First-principles data

With RPBE, we obtain for PtMn in P4/mmm (+1.5% shear strain between [100] and [001]) a net magnetic moment of 0.00 μB per atom. With r²SCAN, we obtain for SnSi₃C₂Ge₂ in Pm ((010)-plane biaxial strain: -1.6%) a longest distance from Sn to its first shell of neighbours of 2.220 Å and a strain normal to the (010) plane of 0.770 %. With HSE06@PBE, we obtain for Mg₃HgS₃Se in P3m1 a calculated smallest direct gap of 2.271 eV. Calculations on BaPbTi2O6 in Amm2 with r²SCAN yield a volume of 12.8 Å³ per atom. With MACE-MPA-0 (machine-learned potential), we obtain for Co₆HfGe₄Si₂ in P-6m2 ((11-20)-plane biaxial strain: -2%) an energy relative to the unstrained cell of 13.55 meV/atom and a mean in-plane stress, positive in tension of -8.721 GPa. Calculations on magnesium manganese telluride (MgMn₂Te₃) in P-3m1 with RPBE (remark: doubtful: the gap is so narrow that the bands may be inverted) yield a hole mass (harmonic mean over directions) of 0.279 m_e. With PET-OMat-S+D3(BJ) (machine-learned potential), we obtain for tantalum niobium bismuth oxide (TaNb₂BiO₁₀) in Amm2 (remark: without LO-TO splitting) a highest zone-center phonon frequency of 937 cm⁻¹. Calculations on the Ru-Rh-Co compound RuRhCo₂ in Cmmm ((001) biaxial strain, ε∥ = +1.6%, ε⊥ = 0) with GGA-PBE yield a net magnetic moment of 0.56 μB per atom. With MACE-MPA-0 (machine-learned potential), we obtain for C in Fd-3m (-1% biaxial strain in the (001) plane) an energy relative to the unstrained cell of 3.033 meV/atom and a mean in-plane stress, positive in tension of -8.682 GPa. Calculations on CoAl7 in Pmmm (+0.5% biaxial strain in the (001) plane) with GGA-PBEsol yield a lattice constant a of 2.819 Å, a lattice constant b of 3.811 Å, a lattice constant c of 11.03 Å, a density of 3.471 g/cm³, a mean distance to the nearest neighbour of 2.629 Å and a shortest distance from Al to its first shell of neighbours of 2.464 Å. Calculations on α-germanium nitride ((0001)-plane biaxial strain: -1.6%) with GGA-PBEsol yield a calculated band gap of 2.35 eV. With GGA-PBEsol, we obtain for zinc hafnium tin oxide (Zn₂HfSnO₆) in R3 ((11-20)-plane biaxial strain: +0.8%) an energy relative to the unstrained cell of 1.161 meV/atom and a mean in-plane stress, positive in tension of 2.255 GPa. Calculations on Sn₂Cd₄S₄TeSe in Amm2 with GGA-PBE yield a density of 5.763 g/cm³, a mean distance to the nearest neighbour of 2.700 Å, a lattice constant a of 5.699 Å, a lattice constant b of 5.706 Å, a lattice constant c of 18.11 Å and a mean distance from the Cd site to its first shell of neighbours of 2.870 Å. With GGA-PBEsol, we obtain for AsNbO₄ in Cmmm (remark: doubtful: it includes the strain energy of another functional's geometry) a formation energy of -1.86 eV per atom. With LDA, we obtain for ScSb₃Se₄Te₂ in R3m ((0001)-plane biaxial strain: -0.5%) a volume of 26.6 Å³ per atom. Calculations on sillimanite (Al2SiO5) in Pnma (-1.5% biaxial strain in the (100) plane) with GGA-PBEsol yield a mean electron effective mass of 0.42 electron masses.